Compound & Theory & Remark & Rate per path of hopping on the terrace (400 °C) [s⁻¹] \\
\hline
single Al adatom at an Cu-substituted B-type step of Al(111), with every second edge atom replaced by Cu & transition-state theory on RPBE with r2SCAN+rVV10's prefactor & the same calculation in r2SCAN+rVV10 missed its lab check on barriers; the added element's arrangement is assumed; only a scale, as the barrier is under 3 kT & 2.9e+11 \\